Calculated properties

| formula | symmetry | system | method | largest local magnetic moment (spin contribution) [μ_B] |
|---|---|---|---|---|
| Rb2PdI6 | I4/m | neutral I-on-Pd antisite, 36-atom cell | DFT-HSE06 | 0.213 |
| GdTlTe2 | R-3m | (11-20) surface, 8.8 Å film | mBEEF | 6.899 |